First-principles data

monolayer ZrNCl on HfTe2
functional: r2SCAN+rVV10 with HSE06 band edges
remark: this method failed a lab check: a barrier's change between two contacts, against spectra
φBn: 0.371 eV
φBp: 2.51 eV

Zr(0001) (P6₃/mmc)/B(101̄1) (R3̄m)
functional: r2SCAN+rVV10
smallest cross-interface atomic separation: 2.24 Å
interface dipole Δ: 0.0236 eV